MACE-MPA-0 (machine-learned potential) gives TiSi (titanium monosilicide) (Cmmm, #65) a volume of 14.4 Å³/atom.
DFT (PBE) gives zinc-blende gallium antimonide (F-43m, #216) a lattice constant a of 6.216 Å, a density of 5.297 g/cm³, a mean distance to the nearest neighbour of 2.691 Å and a shortest distance between two atoms of 2.691 Å. In experiments on GaSb (F-43m), a = 6.095 Å (zincblende, 77 K) and the density is 5.6137 g/cm³ (single crystal, 298 K).
WC predicts that the (110) surface of Ta (Im-3m) (13.9 Å film) has a work function of 4.83 eV. In experiments on the (110) surface of Ta (Im-3m), the work function is 4.8 eV (bcc, single crystal, (110) face, thermionic emission).
DFT (PBE) predicts that Pd2HgCoO4 (C2/m, #12) (remark: doubtful: it includes the strain energy of another functional's geometry) has a formation energy of -0.37 eV/atom.
HSE03 gives a (11-20)-oriented surface of ScGaN2 (P3m1, #156) (5.0 Å thin film) an ionization potential of 4.87 eV.
DFT (PBE) gives a (110)-oriented surface of zircon-type hafnium silicate (11.7 Å thin film) a mean distance to the nearest neighbour of 1.726 Å, a distance between the film's outermost nuclei of 11.28 Å and a shortest distance between two atoms of 1.629 Å.
HSE06@PBE predicts that ZrGeO4 (zirconium germanate) (Cmmm, #65) has a calculated smallest direct gap of 3.076 eV.
r2SCAN meta-GGA predicts that Be2YNbSiGe (P3m1) has a density of states within about 0.4 eV of the Fermi level of 0.225 states/eV per atom.
r2SCAN meta-GGA predicts that an indium-on-niobium substitution (In_Nb) (site 2 of 2) in Nb2WMoS8 (Pmm2, #25) (1 out of 4) (remark: doubtful: it includes the strain energy of another functional's geometry) has a substitution energy of 4.15 eV.
PBE+D3 predicts that a neutral mercury monovacancy (V_Hg) in CdHgS2 (P-4m2, #115) (32-atom simulation cell, with respect to the elemental phases) (remark: doubtful: it includes the strain energy of another functional's geometry) has a formation energy of 2.82 eV.
DFT (PBEsol) predicts that a neutral arsenic monovacancy (V_As) (next to 1 Ga and 3 In) in InGaAs2 (P3m1, #156) (36-atom simulation cell, with respect to the elemental phases) has a formation energy of 1.72 eV.
DFT (PBEsol) predicts that Sr2TiSnO6 (I4/m, #87) has a formation energy of -2.78 eV/atom.